DFT results

According to r²SCAN + SOC, NbSbO4 (P-1) has a valence spin splitting of 0.00 meV, a valence spin splitting coefficient α of 0.00 eV Å, a conduction spin splitting of 0.00 meV and a conduction spin splitting coefficient α of 0.00 eV Å.
According to r²SCAN + SOC, NaPHSe3 (C2/m) has a valence spin splitting of 0.00 meV, a valence spin splitting coefficient α of 0.00 eV Å, a conduction spin splitting of 0.00 meV and a conduction spin splitting coefficient α of 0.00 eV Å.